{"formula": "Aurivillius-phase SrBi2Ta2O9", "sg": "Cmc21, #36", "case": "Pb at the Bi position (Pb_Bi), in the growth regime where the defect forms most readily", "xc": "r²SCAN with HSE06 band edges", "remark": "further charges may be stable", "defect formation energy of the -1 charge state for E_F at the valence band edge [eV]": 2.26}